| formula | space group | functional | remark | total magnetic moment per atom [μB/atom] |
|---|---|---|---|---|
| Bi4Cu4W7TeO32 | P1 | HSE06 hybrid DFT | - | 0.00 |
| monoclinic Hg3Mo2O9 | P21/m, no. 11 | HSE06 hybrid DFT | - | 0.00 |
| trigonal Mo2NaO8Rb3 | P-3m1, no. 164 | r2SCAN meta-GGA | - | 0.00 |
| Ag2HfTeO6 | R3 | r2SCAN meta-GGA | - | 0.00 |
| triclinic CuP2Se6V | P1, no. 1 | r²SCAN+rVV10 | the magnetic order is undecided | 0.20 |
| rhombohedral Fe6Ga6Mn | R-3m, no. 166 | r2SCAN meta-GGA | the magnetic order is undecided | 1.40 |
| orthorhombic Ag3Au2Sn | Fddd, no. 70 | r2SCAN meta-GGA | - | 0.00 |
| tetragonal Ag16Be7Si8Te32Zn | I-4, no. 82 | HSEsol | - | 0.00 |
| trigonal F48K8Li8Pb7Sn | P312, no. 149 | PBE0 | - | 0.00 |
| CaLa3Fe4O12 | Pm | r2SCAN meta-GGA | - | 0.00 |
| monoclinic La2LiMoO6 | P21/c, no. 14 | r²SCANh | the magnetic order is undecided | 0.10 |
| CaPd4P3 | P4/mmm | r2SCAN meta-GGA | - | 0.00 |
| orthorhombic SSb2Te2 | Pnma, no. 62 | r²SCAN+rVV10 | - | 0.00 |
| cubic HfO24Pb8Ti7 | Pm-3m, no. 221 | HSE06 hybrid DFT | - | 0.00 |
| rhombohedral Li2MnO6Te | R3, no. 146 | r²SCAN+U | - | 0.30 |
| orthorhombic Al3Si2Sr3 | Cmcm, no. 63 | r2SCAN meta-GGA | - | 0.00 |
| monoclinic BiCaIS2 | C2/m, no. 12 | HSE06 hybrid DFT | - | 0.00 |
| monoclinic O11Sr4V4 | Pm, no. 6 | HSE06 hybrid DFT | - | 0.00 |
| rhombohedral Mg2Ni3Si | R-3m, no. 166 | r2SCAN meta-GGA | - | 0.00 |
| triclinic Cu9NO11Si2 | P1, no. 1 | r2SCAN meta-GGA | - | 0.00 |
| hexagonal BaBe2O4Zn | P-62c, no. 190 | DFT (PBEsol) | - | 0.00 |
| monoclinic Ba15Cu8O24V | C2, no. 5 | r²SCAN+U | - | 0.02 |
| orthorhombic Ag2S4SiSr | I222, no. 23 | r2SCAN meta-GGA | - | 0.00 |
| tetragonal ordered Mg0.25Hg0.75S | I-42m, no. 121 | HSE06 hybrid DFT | - | 0.00 |